Simulation summary

Buckingham (force field) gives TiO₂ in Pna2₁, no. 33 (+1% axial strain in the [010] direction) an energy relative to the unstrained cell of 0.119 meV/atom and a uniaxial stress, positive in tension of 0.154 GPa.
r2SCAN+D3(BJ) predicts that Hf₂SnSe₆ in P-3m1, no. 164 (+1% biaxial strain parallel to (0001)) has an energy relative to the unstrained cell of 2.260 meV/atom and a mean in-plane stress, positive in tension of 1.386 GPa.
WC predicts that beta-Mg₂Si (+2% strain along [111], no Poisson relaxation) has an energy relative to the unstrained cell of 2.850 meV/atom and a uniaxial stress, positive in tension of 2.151 GPa.
rev-vdW-DF2 predicts that TeS₂ in P-3m1, no. 164 (-3% biaxial strain parallel to (0001)) has an energy relative to the unstrained cell of 15.87 meV/atom and a mean in-plane stress, positive in tension of -3.622 GPa.
r2SCAN gives YSc₂GaN₄ in Cmmm, no. 65 (-1.6% biaxial strain parallel to (001)) an energy relative to the unstrained cell of 8.085 meV/atom and a mean in-plane stress, positive in tension of -6.768 GPa.
optPBE-vdW predicts that Ga₂Te₃ in I4₁md, no. 109 (+0.75% biaxial strain parallel to (001)) has an energy relative to the unstrained cell of 0.603 meV/atom and a mean in-plane stress, positive in tension of 0.390 GPa.
PBEsol gives Sc₂Se₂Te in Immm, no. 71 (+1.5% biaxial (100) strain at constant perpendicular cell length) an energy relative to the unstrained cell of 3.713 meV/atom and a mean in-plane stress, positive in tension of 1.693 GPa.
MACE-MPA-0 (machine-learned potential) predicts that Sc₂AlN₃ in P-3m1, no. 164 (-1.5% biaxial (0001) strain at constant perpendicular cell length) has an energy relative to the unstrained cell of 8.434 meV/atom and a mean in-plane stress, positive in tension of -8.843 GPa.
r2SCAN predicts that GeSi3 in P-4m2 (+0.8% uniaxial strain along [100]) has an energy relative to the unstrained cell of 0.640 meV/atom and a uniaxial stress, positive in tension of 1.317 GPa.
SevenNet-l3i5 (machine-learned potential) predicts that Rb₂AsOF₅ in I4mm, no. 107 (+1% biaxial strain parallel to (110)) has an energy relative to the unstrained cell of 0.274 meV/atom and a mean in-plane stress, positive in tension of 0.229 GPa.
r2SCAN gives Li2TiN2 in P-3m1 (+1.2% uniaxial strain along [1-100]) an energy relative to the unstrained cell of 1.387 meV/atom and a uniaxial stress, positive in tension of 4.206 GPa.
PET-OMat-S (machine-learned potential) predicts that Y₄AsP₂Se in P2/m, no. 10 (+1.5% biaxial (001) strain at constant perpendicular cell length) has an energy relative to the unstrained cell of 5.912 meV/atom and a mean in-plane stress, positive in tension of 2.602 GPa.
TM predicts that GaAl₃N₄ in R-3m, no. 166 (-3% biaxial strain parallel to (0001)) has an energy relative to the unstrained cell of 35.93 meV/atom and a mean in-plane stress, positive in tension of -23.59 GPa.
MACE-MPA-0+D3(BJ) (machine-learned potential) predicts that Ca₂AsPS₆ in R3, no. 146 (+1% biaxial strain parallel to (0001)) has an energy relative to the unstrained cell of 1.150 meV/atom and a mean in-plane stress, positive in tension of 0.787 GPa.
HSE06 gives InAuNiSn in P3m1, no. 156 (+1.5% biaxial (11-20) strain at constant perpendicular cell length) (remark: doubtful) an energy relative to the unstrained cell of 6.225 meV/atom.
SevenNet-l3i5 (machine-learned potential) gives Mn₂CoGa in F-43m, no. 216 (+2.4% biaxial strain parallel to (001)) an energy relative to the unstrained cell of 3.129 meV/atom and a mean in-plane stress, positive in tension of 1.675 GPa.
PET-OMat-S (machine-learned potential) gives Ba₂MgS₂Br₂ in I4/mmm, no. 139 (+2% biaxial strain parallel to (100)) an energy relative to the unstrained cell of 4.737 meV/atom and a mean in-plane stress, positive in tension of 1.207 GPa.
PBEsol gives CsLiI2 in P4/nmm (-1.5% uniaxial strain along [001]) an energy relative to the unstrained cell of 0.704 meV/atom and a uniaxial stress, positive in tension of -0.387 GPa.
HSE06 gives CaPd2Sn in R-3m (+4.5% uniaxial strain along [1-100]) (remark: doubtful) an energy relative to the unstrained cell of 13.00 meV/atom.
PBEsol gives half-Heusler ZrRuTe (+1.6% axial strain in the [111] direction) an energy relative to the unstrained cell of 2.688 meV/atom and a uniaxial stress, positive in tension of 2.639 GPa.
r2SCAN gives MgAg₂SnSe₄ in P-42m, no. 111 (-3% axial strain in the [001] direction) an energy relative to the unstrained cell of 1.951 meV/atom and a uniaxial stress, positive in tension of -0.740 GPa.
GFN1-xTB (tight binding) predicts that SnGe3 in R3m (+0.5% biaxial strain in the (0001) plane) has an energy relative to the unstrained cell of 0.476 meV/atom and a mean in-plane stress, positive in tension of 0.576 GPa.
PET-OMAD-S (machine-learned potential) predicts that YScInN3 in P3m1 (-3% biaxial strain in the (0001) plane, other dimensions held) has an energy relative to the unstrained cell of 33.74 meV/atom and a mean in-plane stress, positive in tension of -15.23 GPa.
PET-OMat-S (machine-learned potential) gives rhombohedral Bi in R-3m (-1.5% uniaxial strain along [1-100]) an energy relative to the unstrained cell of 0.944 meV/atom and a uniaxial stress, positive in tension of -0.597 GPa.